Computed values

Ca2InSbTe4 [Cmmm]; r2SCAN+rVV10; D_calc: 5.37 g/cc; energy relative to competing phases: 58 meV/atom; cohesion energy: 3.54 eV atom⁻¹; N(EF): 0.00 per eV per atom